DFT results

Rb2Mg2HF5 in P4/mmm, no. 123 | r2SCAN | modulus of the hydrogen nuclear quadrupole coupling e²Qq/h: 0.032 MHz | highest H NQR frequency: 0.024 MHz
Zr2Mn3Ga in R-3m | r2SCAN | average volume per atom: 16.8 Å^3/atom
Hf2TiCu2Zn5 in P4/mbm | r2SCAN | closest Cu–Zn contact distance: 2.44 Å | closest Hf–Cu contact distance: 2.53 Å | closest Ti–Zn contact distance: 2.75 Å
iron gallium boride Fe3GaB in C2/m, no. 12 | HSE06 | computed band-gap energy: 0.00 eV
platinum titanium sulfide PtTiS4 in P2/m, no. 10 | r2SCAN+rVV10 | density-of-states mass m_d* for holes: 1.4 m0 | N_v at 300 K: 4.1e+19 per cm³ | VB1–VB2 splitting: 0.09 eV
sodium lanthanum bromide Na4La2Br9 in P-3c1, no. 165 | r2SCAN+rVV10 | onset of opposite-spin states below the top of the valence band: 3.55 eV | onset of opposite-spin states above the bottom of the conduction band: 0.04 eV
L12 LaTl3 in Pm-3m, no. 221 | r2SCAN | plasma frequency: 5.58 eV | Fermi velocity v_F (rms): 7.91 ×10⁵ m/s | λ × ρ_0: 13.5 ×10⁻¹⁶ Ω m²
barium magnesium nitride Ba9Mg4N in I4/m, no. 87 | r2SCAN | calculated density: 3.51 g/cm³
lithium neodymium erbium selenide Li2NdErSe4 in P2/m, no. 10 | r2SCAN shifted to the HSE06 gap | refractive index at 589 nm nearly normal to the bc plane: 2.58 | n_b(589 nm): 2.73 | principal index of refraction at λ = 589 nm with vibration direction 3° from c: 2.74
RuBr4 in Cmmm | HSE06 | computed band-gap energy: 1.48 eV
C10H18BF3NO3PS in P-1 | r2SCAN+rVV10 | V_zz at the N nucleus: 2.88 ×10²¹ V/m² | quadrupole asymmetry parameter for nitrogen: 0.11 | modulus of the nitrogen nuclear quadrupole coupling e²Qq/h: 1.42 MHz | highest N NQR frequency: 1.11 MHz | V_zz at the S nucleus: 3.25 ×10²¹ V/m² | quadrupole asymmetry parameter for sulfur: 0.29
Li2PbSnSeS3 in Cm | HSE06 | computed minimum direct band gap: 2.91 eV | computed band gap in the presence of spin-orbit coupling: 2.05 eV | computed spin-orbit-corrected direct band-gap energy: 2.16 eV
cesium sodium palladium hydride CsNaPdH2 in I4mm, no. 107 | r2SCAN | closest Pd–H contact distance: 1.66 Å | closest Na–H contact distance: 2.87 Å | closest Cs–H contact distance: 2.92 Å
C14H10N2O4S in P-1, no. 2 | r2SCAN+rVV10 | average partial charge on carbon by Bader partitioning: 0.05 e | average partial charge on hydrogen by Bader partitioning: 0.11 e | average partial charge on oxygen by Bader partitioning: -0.94 e | average partial charge on nitrogen by Bader partitioning: -0.54 e | average partial charge on sulfur by Bader partitioning: 3.09 e
BaMg3Zn2 in C2/m | r2SCAN | mean Bader atomic volume of barium: 31.7 Å^3 | mean Bader atomic volume of magnesium: 12.2 Å^3 | mean Bader atomic volume of zinc: 43.0 Å^3
intermetallic Hf4ZrGa in C2/m, no. 12 | r2SCAN | modulus of the gallium nuclear quadrupole coupling e²Qq/h: 9.12 MHz | highest Ga NQR frequency: 5.20 MHz
CaZrIr4Si4 in P4/mmm | r2SCAN | ε_2^inter(0.5 eV): 57 | ε_2^inter(0.75 eV): 44 | ε_2^inter(1 eV): 22 | ε_2^inter(1.25 eV): 19 | ε_2^inter(1.5 eV): 19 | ε_2^inter(2 eV): 15
Zr2AsSe6 in C2/m, no. 12 | r2SCAN+rVV10 | shear modulus μ: 12.6 GPa | elastic modulus (E): 33.4 GPa | Poisson's ratio σ: 0.33 | calculated density: 5.31 g/cm³ | K: 25.3 GPa | elastic anisotropy (universal index): 10
lead selenide PbSe in Cmcm, no. 63 | HSE06 | computed band-gap energy: 1.33 eV; vs expt.: PbSe (rocksalt, Fm-3m): band gap 0.26 eV (direct)
Sc3Mg2 in P4/mmm | r2SCAN | small-sphere absorption in water over the 400–700 nm range: 24 μm²/μm³ | small-sphere absorption in water over the 700–1350 nm range: 7.5 μm²/μm³
TlCoUSe3 in Cmcm | r2SCAN+rVV10 shifted to the HSE06 gap | index of refraction for a-polarized light (589 nm): 3.49 | n_b(589 nm): 3.03 | n_c(589 nm): 3.87
intermetallic ZnInSn2 in P4/mmm, no. 123 | r2SCAN | ε_2^inter(3 eV): 6.0 | ε_2^inter(5 eV): 1.3
sodium thallium copper chloride Na2TlCu2Cl6 in P-1, no. 2 | HSE06 | computed minimum direct band gap: 0.16 eV
intermetallic Zr2TaNi in P4/mmm, no. 123 | r2SCAN | D(E_F) with spin-orbit interaction: 0.71 per eV per atom | cohesive energy per atom with spin-orbit coupling (SOC): 5.92 eV/atom
Sr4SbTe2Br in I4/mmm | r2SCAN+rVV10 | effective hole mass parallel to the ab plane: 0.51 m0 | effective mass of holes in the c direction: 0.93 m0
tantalum niobium antimonide TaNb2Sb in P42/mmc, no. 131 | r2SCAN | bare conduction-electron plasma energy E_p: 2.49 eV | smallest eigenvalue of the unscreened plasma frequency tensor: 2.43 eV | energy of the lowest-lying plasmon: 20.31 eV | α_s (opaque sample): 41 % | daylight transmission at 10 nm thickness: 15 % | width of the hyperbolic region: 0.00 eV
MnSn3S6 in P21/m | r2SCAN | mean atomic spin moment of manganese including its induced spin density: 4.91 μB
intermetallic Y8Sn5Bi in I-4, no. 82 | r2SCAN | average partial charge on yttrium by Bader partitioning: 1.55 e | average partial charge on tin by Bader partitioning: -2.11 e | average partial charge on bismuth by Bader partitioning: -1.83 e
intermetallic Mg4Al3 in P63/m, no. 176 | r2SCAN | closest Mg–Al contact distance: 2.89 Å
nickel cobalt sulfide Ni3Co3S8 in R-3m, no. 166 | r2SCAN | average volume per atom: 15.2 Å^3/atom
ordered CaZr0.25Ti0.75SiO5 in P-1, no. 2 | r2SCAN | average volume per atom: 11.8 Å^3/atom
Sr2PdPt3Sb4 in P-4m2 | r2SCAN | palladium 4d occupation number per atom: 9.4 | DOS-weighted average of E − E_F over occupied Pd 4d states: -3.07 eV | platinum 5d occupation number per atom: 9.2 | DOS-weighted average of E − E_F over occupied Pt 5d states: -3.60 eV | antimony 5s occupation number per atom: 1.7 | DOS-weighted average of E − E_F over occupied Sb 5s states: -9.83 eV